Computed values

Crystal; Theory; Remark; Formation energy relative to Hf(s), HBr(g) and H2(g) [eV]
HfBr on Si-terminated HfSi(210) (b < c < a setting); RPBE//rev-vdW-DF2; the same calculation in rev-vdW-DF2 missed its lab check; -0.94